## triclinic Na2AgMnBr6 (P1)
r2SCAN+U+rVV10 results
n(Ag 4d) per atom summed over filled states: 9.7
centroid of the occupied Ag 4d PDOS (EF = 0): -3.09 eV
n(Mn 3d) per atom summed over filled states: 5.2
centroid of the occupied Mn 3d PDOS (EF = 0): -3.81 eV
n(Br 4p) per atom summed over filled states: 5.6
centroid of the occupied Br 4p PDOS (EF = 0): -2.11 eV

## orthorhombic Ba3Sr3Ga4 (Amm2)
r2SCAN meta-GGA results
bulk resistivity times mean free path along the axis where the product is largest: 58.0 ×10⁻¹⁶ Ω m²
spin polarization of the current: 22 %